Simulation summary

With DFT (r2SCAN), we obtain for Rb₂Zn₂PAs (P6̄m2) (remark: doubtful: two programs disagree under PBEsol) a mean phonon thermal conductivity κph at a temperature of 300 K of 3.483 W/m·K, a κph(300 K) perpendicular to the c axis of 4.585 W/m·K, a c-axis lattice thermal conductivity at 300 K of 1.279 W/m·K and a directionally averaged lattice thermal conductivity at 300 K without isotope scattering of 3.559 W/m·K.